Within PBEsol on HSE06 geometries, the N<sub>O</sub>–Al<sub>Si</sub> pair in α-quartz silicon dioxide (charge 0, spin 1, about C1 symmetry, nucleus: O with 2 Si at 1.59 to 1.62 Å, 2.61 Å from the atom with the most spin) is found to have an isotropic ¹⁷O hyperfine coupling a of -8.33 MHz, an axial ¹⁷O hyperfine coupling b (A∥ = a + 2b) of -3.49 MHz, a quadrupole coupling eQVzz/h of ¹⁷O of -4.69 MHz and a net spin on the atom (in its Voronoi cell) of 0.049 electrons. Within hybrid DFT (HSE06), Ru<sub>i</sub> in monoclinic hafnium dioxide in P2<sub>1</sub>/c (charge -1, spin 1/2, about C1 symmetry, nucleus: O with 4 Hf at 2.18 to 2.32 Å and 1 Ru at 2.28 Å, 2.28 Å from the atom with the most spin) (remark: this charge is never the stable one) is found to have an isotropic ¹⁷O hyperfine coupling a of -75.7 MHz, an axial ¹⁷O hyperfine coupling b (A∥ = a + 2b) of -11.6 MHz, a quadrupole coupling eQVzz/h of ¹⁷O of -1.63 MHz, a field-gradient asymmetry η of 0.36, a net spin on the atom (in its Voronoi cell) of 0.078 electrons and a net s spin on the atom (in its PAW sphere) of 0.009 electrons.